crystal & symmetry & functional & remark & result \\
\hline
Ag1 La8 & I4/mmm, No. 139 & r²SCAN & - & L* 90; a* value -2; b* 1; CIELAB chroma C* 2 \\
tricobalt boride (Co3B) & Cmcm, No. 63 & r²SCAN & - & stiffness coefficient c44 76.9 GPa; stiffness coefficient c55 178 GPa; stiffness coefficient c66 147 GPa \\
KNa2YSi6O15 & Imma & r²SCAN & - & Pugh ratio (K/G) 1.75; longitudinal sound velocity 6.46 km s⁻¹; S-wave velocity VS 3.68 km s⁻¹; mean sound speed 4.09 km s⁻¹; Debye temperature θD 510 K; minimum lattice contribution to the thermal conductivity 1.3 W/m·K \\
Ir4 Sc1 Sn3 Sr2 & P-4m2, No. 115 & r²SCAN & - & L* 72; a* value 5; b* -2; CIELAB chroma C* 6 \\
Ga1 Ge3 La2 & Pmm2, No. 25 & r²SCAN & - & unscreened Drude plasma energy 4.05 eV; minimum Drude plasma frequency over polarization directions 3.35 eV; energy of the lowest-lying plasmon 13.89 eV; plasmonic quality factor −ε1/ε2 at 633 nm 0.52; total solar absorptance of an opaque surface 39 %; luminous transmittance of a 10 nm thick film 31 % \\
SrCa2LaRh & P4/mmm & r²SCAN & metallic, and in good metals electrons carry most of the heat & Pugh ratio (K/G) 1.89; longitudinal sound velocity 3.79 km s⁻¹; S-wave velocity VS 2.11 km s⁻¹; mean sound speed 2.35 km s⁻¹; Debye temperature θD 210 K; minimum lattice contribution to the thermal conductivity 0.40 W/m·K \\
LaRuZn4 & Cmmm & r²SCAN & - & density of states at the Fermi level 0.46 per eV per atom \\
Cu1 Ni2 V1 & P4/mmm, No. 123 & r²SCAN & - & local magnetic moment on V 0.03 μ_B; local magnetic moment on Ni 0.08 μ_B \\
Co1 Er3 Si3 & C2/m, No. 12 & r²SCAN & - & density of states at the Fermi level 0.56 per eV per atom \\
Cr1 Mo5 V2 & Pbam, No. 55 & r²SCAN & - & magnetization M 0.00 μB/atom \\
Ta4 W3 & Cm, No. 8 & r²SCAN & - & formation energy from the elements -0.08 eV/atom \\
Al1 Ca1 Y1 Zn1 & P4mm, No. 99 & r²SCAN & - & nearest-neighbour bond length d(Y–Zn) 3.06 Å; nearest-neighbour bond length d(Y–Al) 3.13 Å; nearest-neighbour bond length d(Ca–Zn) 3.17 Å \\
Ca3 Se4 Y1 & Cmmm, No. 65 & r²SCAN+rVV10 & - & bulk modulus B 61 GPa \\
Ca2 Ga1 N1 Sr1 & P4/mmm, No. 123 & r²SCAN+rVV10 & - & stiffness coefficient c11 105 GPa; stiffness coefficient c12 31.4 GPa; stiffness coefficient c13 22.8 GPa; stiffness coefficient c33 93.0 GPa; stiffness coefficient c44 31.0 GPa; stiffness coefficient c66 41.6 GPa \\
Ba3MgW2O9 & C2 & r²SCAN+U & - & shear modulus G 77.2 GPa; elastic modulus (E) 196 GPa; Poisson ratio 0.27; volumetric mass density 7.76 g cm⁻³; modulus of hydrostatic compression 141 GPa; universal elastic anisotropy index 0.06 \\
Ca1 La2 Te4 & I-42d, No. 122 & r²SCAN+rVV10 shifted to the HSE06 gap & - & ordinary-ray index of refraction at a wavelength of 589 nm 3.73; real part of the refractive index for E ∥ c at 589 nm 3.77 \\
Ga2 Rh1 Zr6 & P-62m, No. 189 & r²SCAN & - & mean Bader charge on zirconium atoms 0.92 e; mean Bader charge on rhodium atoms -2.25 e; mean Bader charge on gallium atoms -1.65 e \\
Li2 O20 P4 U3 & P-1, No. 2 & r²SCAN & - & bulk modulus B 48 GPa \\
BaCa3(CO3)4 & R32 & GW (G₀W₀@r²SCAN) & - & theoretical band gap Eg 8.16 eV \\
Cr1 Cs1 Np1 S4 & P-1, No. 2 & r²SCAN+rVV10 & - & atomic volume 27.2 A^3/atom \\
Cs2TlCu2Br7 & I4/mmm & r²SCAN+rVV10 & - & DOS at EF with SOC 0.22 per eV per atom \\
Rh3 Si2 Y1 & Imma, No. 74 & r²SCAN & - & average imaginary part of the interband relative permittivity (800–2500 nm) 34 \\
C18H28CoN6O12 & P-1, No. 2 & r²SCAN+rVV10 & - & local magnetic moment on Co 2.59 μ_B \\
Mg2 Pt5 Si1 & Pbam, No. 55 & r²SCAN & - & unscreened Drude plasma energy 2.98 eV; minimum Drude plasma frequency over polarization directions 2.65 eV; energy of the lowest-lying plasmon 19.56 eV; plasmonic quality factor −ε1/ε2 at 633 nm 0.33; total solar absorptance of an opaque surface 37 %; luminous transmittance of a 10 nm thick film 17 % \\